Within r²SCAN, magnesium cadmium mercury telluride (Mg₂Cd₂HgTe₅) (Cm) (ε_biax = -2% in the (001) plane) is found to have a volume of 34.1 Å³/atom.
Ni₂Ru₂Ge₃Si (Pm) was studied in PET-OMat-S (machine-learned potential) (remark: without LO-TO splitting), where its highest zone-center phonon equals 371 cm-1.
Within rVV10, C₁₈H₈N₄Te₂ (C2/m) is found to have a density of states within about 0.4 eV of the Fermi level of 0.155 states/eV per atom.
MgMnRu₄Ga₂ intermetallic (P4/mmm) (at 7.5 GPa) was studied in GGA-PBEsol, where its change in volume equals -3.265 %.
Within GGA-PBEsol, PbMgSSe (R3m) (ε_[0001] = -1.2%, uniaxial) is found to have a mean transverse strain of 0.408 %.
Within LDA, Be₅Cd₃S₄Se₄ (P3m1) (at 8 GPa) is found to have a calculated smallest direct gap of 0.456 eV.
Within LDA, U₂Ni₂In intermetallic (P4/mbm) (ε_biax = +0.8% in the (001) plane) is found to have a calculated band gap of 0.00 eV.
barium calcium selenide (Ba₃CaSe₄) (P4/mmm) was studied in HSE, where its calculated band gap equals 2.78 eV.